Computed values

Crystal; Case; Method; Nearest surface Ni distance from adsorbate Cl [Å]; d_max(Cl-Si) within the adsorbate [Å]; Si–Si bond distance in the adsorbate [Å]
adsorbed Si2Cl6 on Si-terminated NiSi2(111) carrying 15.6 pre-adsorbed Ni per nm²; surface cell area 1.15 nm²; rev-vdW-DF2; 2.36; 2.09; 2.36
Si2Cl6 adsorbed on Ni-terminated δ-Ni2Si(100) (axes b < a < c) precovered with 22.9 Ni per nm²; 1.05 nm² cell; rev-vdW-DF2; 2.32; 2.08; 2.36